Calculated properties

| crystal | symmetry | case | method | remark | result |
|---|---|---|---|---|---|
| trigonal platinum(IV) sulfide | P-3m1, No. 164 | nanosheet, 4 layers | MS2 | - | electron affinity (EA) 4.8 eV |
| rhombohedral Sb2Se2Te | R-3m, No. 166 | nanosheet, 1 layer | PBE+D4 | - | formation enthalpy -0.1 eV/atom |
| monoclinic ZrTiPt2Si4 | Pm, No. 6 | gold at the platinum position (site 1 of 2), 25% Au | r²SCAN | - | unit cell dimension a 4.790 angstrom; cell length b 3.623 angstrom; c 7.405 angstrom; mean dopant–neighbour distance over the 6 closest atoms 2.725 angstrom; relative change in volume per atom 2.005 % |
| Heusler VMn2Al (110) surface | - | 4.1 Å film | r²SCAN | doubtful | WF 4.5 eV |